DFT results

| formula | symmetry | system | method | remark | result |
|---|---|---|---|---|---|
| Cu$_{2}$ZnSiS$_{2}$Se$_{2}$ | Fmm2 | -2% equibiaxial strain in (001) | DFT-PBEsol | - | energy relative to the unstrained cell 4.782 meV/atom; mean in-plane stress, positive in tension -2.039 GPa |
| InGaSSe$_{2}$ | Cc | -1% equibiaxial strain in (010) | vdW-DF | - | energy relative to the unstrained cell 1.063 meV/atom; mean in-plane stress, positive in tension -0.581 GPa |
| CsPbBr3 | R-3c | +1.5% biaxial strain in the (0001) plane | DFT (LDA) | - | energy relative to the unstrained cell 1.739 meV/atom; mean in-plane stress, positive in tension 0.510 GPa |
| α-cristobalite SiO2 | P41212 | -1% biaxial strain in the (110) plane | DFT-PBEsol | - | energy relative to the unstrained cell 0.369 meV/atom; mean in-plane stress, positive in tension -0.409 GPa |
| Rh$_{4}$Bi$_{4}$Se$_{3}$S | R3 | uniaxially strained by +1.6% along [11-20], zero transverse strain | DFT-PBEsol | - | energy relative to the unstrained cell 3.099 meV/atom; uniaxial stress, positive in tension 3.017 GPa |
| Ga$_{2}$SiTe | I-42d | uniaxial [001] strain of -1% | DFT-PBEsol | - | energy relative to the unstrained cell 0.502 meV/atom; uniaxial stress, positive in tension -0.624 GPa |
| Ca2VAsO7 | Cm | +0.5% uniaxial strain along [100] | DFT-PBEsol | - | energy relative to the unstrained cell 0.109 meV/atom; uniaxial stress, positive in tension 0.482 GPa |
| intermetallic FeNi$_{3}$Al$_{4}$ | P4/mmm | -1.2% equibiaxial strain in (100) | PET-OMAD-S (machine-learned potential) | - | energy relative to the unstrained cell 1.575 meV/atom; mean in-plane stress, positive in tension -1.836 GPa |
| Na2Ga2O2SSe | Pm | -1% biaxial strain in the (001) plane | DFT (r2SCAN) | - | energy relative to the unstrained cell 1.190 meV/atom; mean in-plane stress, positive in tension -1.006 GPa |
| MgZnTe$_{2}$ (magnesium zinc telluride) | P-4m2 | uniaxial [001] strain of -2.4% | TM | - | energy relative to the unstrained cell 1.326 meV/atom; uniaxial stress, positive in tension -0.847 GPa |
| intermetallic Co$_{2}$FeAl | Fm-3m | uniaxially strained by -3.6% along [001], zero transverse strain | EAM (force field) | - | energy relative to the unstrained cell 11.59 meV/atom; uniaxial stress, positive in tension -8.651 GPa |
| hexagonal lithium iodate | - | +1.6% (0001) biaxial strain, out-of-plane dimension fixed | DFT (r2SCAN) | - | energy relative to the unstrained cell 2.528 meV/atom; mean in-plane stress, positive in tension 1.830 GPa |
| B1 lead selenide | - | applied [001]–[110] shear of +3.6% | SCAN | - | energy relative to the unstrained cell 2.163 meV/atom; shear stress 0.660 GPa |
| TaIrSi (tantalum iridium silicide) | F-43m | -2.25% equibiaxial strain in (001) | DFT (r2SCAN) | - | energy relative to the unstrained cell 16.63 meV/atom; mean in-plane stress, positive in tension -6.853 GPa |
| Li$_{2}$LaAlO$_{4}$ (lithium lanthanum aluminum oxide) | I-42m | +0.8% equibiaxial strain in (110) | r²SCAN+D3(BJ) | - | energy relative to the unstrained cell 0.832 meV/atom; mean in-plane stress, positive in tension 1.479 GPa |
| Al$_{4}$P$_{3}$As | I-42m | uniaxially strained by +2.4% along [001], zero transverse strain | DFT-PBEsol | - | energy relative to the unstrained cell 4.475 meV/atom; uniaxial stress, positive in tension 2.894 GPa |
| orthorhombic strontium zirconate | Pnma | applied [010]–[100] shear of +6.75% | PET-MAD-S 1.6 (machine-learned potential) | - | energy relative to the unstrained cell 17.90 meV/atom; shear stress 6.082 GPa |
| YRhTe (yttrium rhodium telluride) | F-43m | -2.4% equibiaxial strain in (111) | TM | - | energy relative to the unstrained cell 15.29 meV/atom; mean in-plane stress, positive in tension -4.598 GPa |
| SrCaO$_{4}$ (strontium calcium oxide) | C2 | -3% equibiaxial strain in (001) | PET-OMat-S (machine-learned potential) | - | energy relative to the unstrained cell 11.21 meV/atom; mean in-plane stress, positive in tension -4.286 GPa |
| zinc-blende gallium antimonide | - | applied [001]–[110] shear of +3.6% | DFT (r2SCAN) | - | energy relative to the unstrained cell 5.065 meV/atom; shear stress 1.562 GPa |
| Ta2Se3 | P21/m | +2.4% biaxial strain in the (100) plane | MACE-MPA-0 (machine-learned potential) | - | energy relative to the unstrained cell 10.68 meV/atom; mean in-plane stress, positive in tension 3.374 GPa |
| Na$_{2}$LiTlI$_{4}$ (sodium lithium thallium iodide) | Cmmm | +1% equibiaxial strain in (010) | DFT (r2SCAN) | - | energy relative to the unstrained cell 0.770 meV/atom; mean in-plane stress, positive in tension 0.346 GPa |
| fcc gold | - | uniaxial [111] strain of -0.75% | DFT (r2SCAN) | doubtful: the k-mesh, or the interpolation on it, may be too coarse | energy relative to the unstrained cell -0.251 meV/atom; uniaxial stress, positive in tension 0.095 GPa |
| monoclinic WO3 | P21/c | -3% uniaxial strain along [100] | PET-OMat-S (machine-learned potential) | doubtful | energy relative to the unstrained cell 5.868 meV/atom; uniaxial stress, positive in tension -4.645 GPa |